Calculated properties

RhIr₃Ge₂Si₂ (space group Pm, #6) | r2SCAN meta-GGA | magnetic moment per atom: 0.00 μB/atom
Bi₄O₅Se (space group P-1, #2) | DFT (PBEsol) | magnetic moment per atom: 0.00 μB/atom
MgFe₃B₈O₁₆ (space group C2, #5) | r2SCAN+U (remark: the magnetic order is undecided) | magnetic moment per atom: 0.14 μB/atom
Cs₂BiCuCl₆ (space group P4/mmm, #123) | HSEsol | magnetic moment per atom: 0.00 μB/atom
full-Heusler Ni₂TiSn | DFT (PBE) | magnetic moment per atom: 0.00 μB/atom
NbSeBr₂ (space group C2/m, #12) | r2SCAN+rVV10 | magnetic moment per atom: 0.00 μB/atom
ScWB₄ (space group Immm, #71) | r2SCAN meta-GGA | magnetic moment per atom: 0.00 μB/atom
hcp Ru (space group P63/mmc) | r2SCAN meta-GGA | magnetic moment per atom: 0.00 μB/atom
SeIBr (space group R3, #146) | r2SCAN+D4 | magnetic moment per atom: 0.00 μB/atom
Tl₄SnS₄ (space group P-42₁c, #114) | r2SCAN+rVV10 | magnetic moment per atom: 0.00 μB/atom
ZrFeB (space group P4/nmm, #129) | DFT (PBE) | magnetic moment per atom: 0.38 μB/atom
Co₄Be₃P (space group I4/mmm, #139) | r2SCAN meta-GGA | magnetic moment per atom: 0.00 μB/atom
GdLuAsS (space group R3m, #160) | r2SCAN meta-GGA | magnetic moment per atom: 0.00 μB/atom
Hf₃Co₂RuSn₃ (space group P-62m, #189) | r2SCAN meta-GGA | magnetic moment per atom: 0.00 μB/atom
MgS₂ (space group Pnnm, #58) | HSEsol | magnetic moment per atom: 0.00 μB/atom
Li2CdSi (space group R-3m) | r2SCAN meta-GGA | magnetic moment per atom: 0.00 μB/atom
Li₂LaAlO₄ (space group I-42m, #121) | r2SCAN meta-GGA | magnetic moment per atom: 0.00 μB/atom
MgTiF₆ (space group Fm-3m, #225) | HSE06 hybrid DFT | magnetic moment per atom: 0.00 μB/atom
CrSb₃O₆ (space group C2, #5) | r2SCAN+U (remark: the magnetic order is undecided) | magnetic moment per atom: 0.00 μB/atom
CsPaF₆ (space group Cmme, #67) | DFT (PBEsol) | magnetic moment per atom: 0.00 μB/atom
AgV₃O₇ (space group C2, #5) | DFT (PBE) | magnetic moment per atom: 0.18 μB/atom
Sc₃PtN (space group P4/mmm, #123) | r2SCAN meta-GGA | magnetic moment per atom: 0.00 μB/atom
Cs2Zn3S4 (space group Ibam) | HSE06 hybrid DFT | magnetic moment per atom: 0.00 μB/atom
YMnIn (space group Imma, #74) | r2SCAN meta-GGA | magnetic moment per atom: 0.00 μB/atom